Simulation summary

r²SCAN+rVV10 run on fluorinated (-111) face of monoclinic-phase HfO2 carrying 18.3 fluorine atoms per square nanometer, O atom (bonded to 2 H, and to Hf of the surface; donating an H bond to F) of intact adsorbed H2O, coverage = 0.76/nm2 (remark: the surface is metastable, as it has a lower form; a bond of the surface opens) finished: shortest O–H bond = 0.97 angstrom, O-H bond length (max) = 0.98 angstrom, O–Hf(surf) bond length = 2.27 angstrom, donated H-bond length (H···F) = 1.67 angstrom, z − z(top heavy atom of the adsorbate-free surface) = 0.0 angstrom
r²SCAN+rVV10 run on hydroxylated wurtzite ZnO(0001) (5.6 bridging OH/nm²), surface O atom (bonded to 2 H and Zn; donating an H bond to Cl, donating an H bond to O; 0.6 Å above the adsorbate-free surface's top heavy atom) beside reacted HCl (split into Cl (on Zn) and H (on O)), coverage = 0.92/nm2 (remark: the slab has an unscreened polarization field; other products may be lower) finished: shortest O–H bond = 0.97 angstrom, O-H bond length (max) = 1.01 angstrom, oxygen–zinc bond length = 2.07 angstrom, donated H-bond length (H···O) = 1.62 angstrom, donated H-bond length (H···Cl) = 2.33 angstrom
r²SCAN+rVV10 run on (0001) face of alpha-phase Al2O3, hydroxylated to 5.1 terminally bound and 5.1 bridge-bonded OH per nm², surface O atom (bonded to 2 H and Al; donating an H bond to O; 0.1 Å below the adsorbate-free surface's top heavy atom) beside reacted HBr (split into Br (on Al) and H (on O)), coverage = 0.73/nm2 (remark: other products may be lower) finished: shortest O–H bond = 0.97 angstrom, O-H bond length (max) = 0.99 angstrom, oxygen–aluminum bond length = 2.01 angstrom, donated H-bond length (H···O) = 1.83 angstrom